Calculated properties

| compound | system | theory | remark | initial-state Pt 4f BE shift due to the defect for the atom with the lower of 2 distinct values 2.0 Å from its center [eV] | defect-induced initial-state Pt 4f binding-energy shift averaged over 2 atoms 2.0 Å from the defect center (higher-valued of 2 site types at that distance) [eV] | defect-induced Hf 4f core-level binding-energy shift without final-state effects, for an individual atom 2.2 Å from the defect centre [eV] | defect-induced O 1s core-level binding-energy shift without final-state effects, for an individual atom 2.8 Å from the defect centre [eV] | defect-induced O 1s core-level binding-energy shift without final-state effects, for an individual atom 2.9 Å from the defect centre [eV] | defect-induced O 1s core-level binding-energy shift without final-state effects, for an individual atom 3.0 Å from the defect centre [eV] |
|---|---|---|---|---|---|---|---|---|---|
| Pt(111)/a-HfO2/Pt(111) | interstitial N (0.9 Å outside the electrode's outer plane; nearest its centre are N at 0.0 Å, Pt at 2.0 Å and Pt at 2.0 Å) in a stack | PBEsol on r2SCAN geometries | atoms' shifts narrowly missed their lab check; one small model of the interface; the stack has a lower, rebuilt form | 0.41 | 0.50 | -0.28 | -0.21 | -0.08 | -0.12 |